PtNiCu$_2$Al$_6$(010) slab (space group Cm), thickness t = 8.3 Å
functional: HSE06
remark: doubtful: it includes the strain energy of another functional's geometry
surface energy per unit area: 1.42 J m⁻²

ZrPd5In4 (space group P4/mmm), (110) surface, 9.4 Å film
functional: HSE06
remark: doubtful: it includes the strain energy of another functional's geometry
surface energy per unit area: 0.95 J m⁻²

SrMg$_2$F$_6$(11$\bar{2}$0) slab (space group P$\bar{3}$1m), thickness t = 7.9 Å
functional: PET-MAD-S 1.6+D3(BJ) (machine-learned potential)
surface energy per unit area: 0.89 J m⁻²

Mg$_4$AgCu(100) slab (space group I422), thickness t = 9.7 Å
functional: r2SCAN
surface energy per unit area: 1.07 J m⁻²

Ca$_8$Mg$_2$In(010) slab (space group Imm2), thickness t = 8.8 Å
functional: r2SCAN
surface energy per unit area: 0.54 J m⁻²

L12 NbRh$_3$(111) slab, thickness t = 11.1 Å
functional: LDA
remark: doubtful: it includes the strain energy of another functional's geometry
surface energy per unit area: 2.81 J m⁻²

BaY$_2$Ag$_3$(110) slab (space group P4/mmm), thickness t = 7.9 Å
functional: r2SCAN+rVV10
remark: doubtful: it includes the strain energy of another functional's geometry
surface energy per unit area: 0.98 J m⁻²

HfTiSi(010) slab (space group Pnma), thickness t = 9.1 Å
functional: r2SCAN
surface energy per unit area: 2.29 J m⁻²